Calculations on an In atom (with a share of the trapped electrons; neighbours O at 2.11, 2.14 and 2.37 Å; nearest metal In at 3.08 Å; 1.81 Å from the defect) at an O vacancy (charge 0; the missing O was bonded to 2 In and 1 Ga; nearest metals In at 1.7 Å, In at 1.8 Å, Ga at 2.4 Å, Ga at 3.5 Å and In at 3.7 Å) in amorphous InGaZnO4 (cooled at 270 K/ps) with DFT-r2SCAN (remark: a learned potential made the glass; includes a lasting rearrangement of the glass) yield a change in atomic-sphere s occupancy Δns (same atom, with the defect minus without) of 0.18.

With rev-vdW-DF2, we obtain for the reaction TiCpCl2* → TiCl2* + (Cp)* on Si-terminated C54-TiSi2(111) (remark: the saddle is mainly another motion than the bond's breaking) a Ti-C bond length in the transition state (breaking bond) of 2.19 Å, an abs(ν_imag) at the TS, rigid slab of 49 1/cm, a net atomic Bader charges summed over the adsorbate in the transition state of -0.04 e and a ZPE correction to Ea,fwd of -0.07 eV.

With rev-vdW-DF2//r2SCAN+rVV10, we obtain for the reaction F* + BuSH → SBu* + HF (BuSH = butanethiol) on TiN(111), with a full layer of F in the places of the next N (0.93 nm² cell) (remark: r2SCAN+rVV10 missed its lab check on barriers) an activation barrier from the adsorbed state of 1.61 eV and a ΔETS (vs. separated reactants) of 1.23 eV.

With PBEsol ΔSCF on r2SCAN+rVV10 geometries, we obtain for a Cl atom (bonded to Zr) of intact adsorbed ZrCl4 on hydroxylated monoclinic HfO2(-111) surface (2.3 terminal OH/nm², 2.3 bridging OH/nm²) (adsorbate coverage of 0.76 per nm²) (remark: not checked against measurements; at best metastable, as a reacted form is lower; a bond of the surface opens) a chemical shift ΔEb of the chlorine 2p3/2 binding energy relative to chlorine bonded to zirconium in ZrCl4 vapour of -2.62 eV.

With r2SCAN+rVV10 on rescaled r2SCAN geometries, we obtain for a neutral vacant Nb site in cubic NbC (niobium carbide) in Fm-3m, no. 225 (Nb chemical potential set to that of the pure element) (remark: not checked against measurements; the defect's cell may have distorted, which slightly raises its energy) a formation energy E_f of 4.7 eV.

With DFT-PBEsol, we obtain for Sc-doped polar orthorhombic (Pca2_1) ZrO2 with Sc on 6.25% of cation sites, compensating vacancies on 1.56% and uncompensated vacancies on 1.56% of the O sites (relaxed lattice parameters and positions (zero stress), one Zr30Sc2O62 SQS, no configurational averaging) (remark: not checked against measurements) a cell parameter a of 5.241 Å, a unit-cell parameter b of 5.046 Å and a c-axis length of 5.074 Å.

With ωB97M-V//ωB97X-D3(BJ), we obtain for the gas-phase electron-impact dissociative ionization SiF2(NH3) + e⁻ → NH3⁺ + SiF2 + 2e⁻ (remark: not checked against measurements) a thermochemical onset at 0 K of 10.74 eV.

With harmonic transition-state theory on r2SCAN+rVV10//rev-vdW-DF2, we obtain for Ru(CH3)F4* + H* → RuF4* + CH4* on Al-terminated RuAl(100) (remark: the same calculation in rev-vdW-DF2 missed its lab check on barriers; the saddle is only one stage's, and another may be higher; a much lower path may exist; DFT didn't follow the whole path) a log10 of the forward rate coefficient in s⁻¹ per surface site at 200 °C, for unit coverages of the reactants of -1.3, a log10 of the forward rate coefficient in s⁻¹ per surface site at 300 °C, for unit coverages of the reactants of 1.2, a log10 of the forward rate coefficient in s⁻¹ per surface site at 400 °C, for unit coverages of the reactants of 2.9 and a log10 of the reverse rate constant in s⁻¹ at 300 °C, per site at unit coverages of -4.7.

Calculations on a (110)-oriented surface of orthorhombic Ni2Si (nickel silicide) in Pnma, no. 62 (outer planes as cut: Ni/Ni/Ni/Ni at depths of 0.0/0.4/0.6/1.0 Å, axes: 5.0 × 3.7 × 7.0 Å) with RPBE//rev-vdW-DF2 (remark: not checked against measurements) yield an E_vac − EF of 4.4 eV. In experiments on Ni2Si (Pnma), the work function is 4.94 eV.

With r2SCAN+rVV10, we obtain for antipolar orthorhombic (Pbca) ZrO2 with Y on 12.5% of the cation sites, Si on 6.25% of the cation sites and compensating vacancies on 3.12% of the O sites (stress-free, one quasi-random Zr26Y4Si2O62 cell) a unit-cell volume per cation site of 34.13 Å³.

With PBE0-D3(BJ)//ωB97X-D3(BJ), we obtain for the gas-phase ion-pair formation e⁻ + EtPO3H2 → PO(OH)2⁻ + C2H5⁺ + e⁻ (parent molecule: ethylphosphonic acid) (remark: not checked against measurements) a thermochemical onset at 0 K of 9.68 eV.

With r2SCAN+rVV10, we obtain for the reaction Hf(NMe2)4 → C8H23HfN4* + H* (by C-H scission; Hf(NMe2)4 = tetrakis(dimethylamido)hafnium) at a full inhibitor layer of ethanol (bound by EtOH → C2H5O* + ½ H2; 5.9 per nm²) on Mo(110) (clean surface) (A = 1.54 nm² per cell) (remark: an unconfirmed saddle) a partial charge of the reacting Mo atom at the transition state from Bader analysis of 0.29 e, a partial charge of the reacting C atom at the transition state from Bader analysis of 0.21 e and a partial charge of the reacting H atom at the transition state from Bader analysis of -0.21 e.